r²SCAN run on Si [Fd-3m, cubic], Cd substituting for Si at the 90° Shockley partial, Burgers vector 1/6⟨112⟩, line along ⟨110⟩, glide plane (111), core structure: glide set, with the single-period reconstruction, one defect per 15.4 Å of line finished: distance from Cd to its nearest atom (in the bulk, charge -1) = 2.48 Å, Löwdin charge of Cd (in the bulk, charge -1) = 1.28 e, Hirshfeld moment of Cd (in the bulk, charge -1) = 0.14 μB